{"formula": "Ta3AuLa12O28", "sg": "P2/m", "xc": "r²SCANh", "net magnetization [μ_B/atom]": 0.00}